Computed values

DFT (r2SCAN) gives ordered In0.5Al0.5P0.75As0.25 (R3m, No. 160) a unit-cell edge length a of 4.055 Å and a unit-cell edge length c of 79.71 Å.
DFT-PBEsol gives MgHfNi2Bi2 (I-42d) an atomic volume of 19.6 Å³/atom.
hybrid DFT (HSE06) gives Mg substituting for Sr (4-fold site) in SrHfO3 (Cmcm) (1 in 8) a unit-cell edge length a of 8.074 Å, a b-axis lattice constant of 8.139 Å, a unit-cell edge length c of 8.141 Å, an average distance from the dopant site to its 4 nearest neighbors of 2.164 Å and a volumetric strain based on volume per atom of -2.247 %.
DFT-PBEsol gives V2Ca2O7 (C2/m, No. 12) a Hill-averaged shear modulus GH of 30.39 GPa, a polycrystalline Young's modulus (Hill) of 80.60 GPa, a Poisson's ratio (Hill) of 0.326, an aggregate compressional wave velocity VP of 6.214 km/s and a transverse wave speed cT in a polycrystalline solid of 3.156 km/s.
PET-OMAD-S (machine-learned potential) gives the Zr4Hf2Sc(0001) surface (R-3m, No. 166) (17.9 Å thick) an E_surf of 1.55 J/m².
DFT (LDA) predicts that a two-dimensional (2D) nanosheet of Mo3S3SeTe2 (Cm, No. 8) (1 ML) has a hole eff. mass (directional harmonic avg.) of 0.923 m₀.
DFT-PBEsol predicts that AlGaTe3 (Cc, No. 9) has a hole eff. mass (directional harmonic avg.) of 0.256 m₀.
DFT (r2SCAN) gives a neutral oxygen vacancy (Vac_O) (next to 2 Nb and 1 V) in NbVO4 (Pmma, No. 51) (24-atom host supercell) a density of electronic states g(E) within roughly 0.4 eV on either side of the Fermi level of 0.386 states/eV per atom, a degree of spin polarisation around EF of 49.63 %, a net μ_spin per cell of 6.031 Bohr magnetons and a maximum atom-resolved spin moment of 1.258 Bohr magnetons.
hybrid DFT (HSE06) gives the InZnRbAs2(100) surface (C2/m, No. 12) (6.7 Å thick) an E_surf of 0.34 J/m².
HSE06+D3 gives a two-dimensional (2D) nanosheet of ZnPbSeTe (P3m1, No. 156) (1 ML) a cleavage energy Ecl of 0.29 J/m².
DFT (r2SCAN) predicts that a neutral Au interstitial in Au8Ag3Ga2 (Cmmm) (26-atom cell) has a density of electronic states g(E) within roughly 0.4 eV on either side of the Fermi level of 0.293 states/eV per atom.
MACE-MPA-0 (machine-learned potential) gives the Fe2P2O7(010) surface (C2/m, No. 12) (8.0 Å thick) (remark: doubtful: the cells may differ in a second way, such as a distortion that only some of them made, so their differences needn't come from the stated change) an E_surf of 0.79 J/m².